[SevenNet-l3i5 (machine-learned potential)] rhombohedral Sc2AlGaO6 [No. 146]: ΔH_mix relative to ScAlO3 (R32) and ScGaO3 (R32) = -2.221 meV atom⁻¹